formula  symmetry  case  theory  result
Cs3YBi2  Ibam  -  HSE06  calculated smallest valence-to-conduction band separation at the same k-point 0.96 eV
AlTaN2  P63/mmc  (0001) surface  r2SCAN  work function 4.3 eV
TlBiO2(NO3)2  I212121  -  r²SCAN+rVV10  formation energy per atom -0.7 eV atom⁻¹
AgAlI4  I-42m  -  HSE06+D3  net magnetic moment μ 0.0 Bohr magnetons per atom
SrSn3S4  Cm  -  HSE06  calculated smallest valence-to-conduction band separation at the same k-point 1.74 eV
MnP-type PdGe  Pnma  (111) surface  r²SCAN+rVV10  work function 4.7 eV
YGeCl5  P21/m  -  r²SCAN+D4  exfoliation energy per unit area 17.6 meV/Å²
parascandolaite (potassium magnesium fluoride)  -  (210) face  r2SCAN  surface energy γ 0.9 J/m^2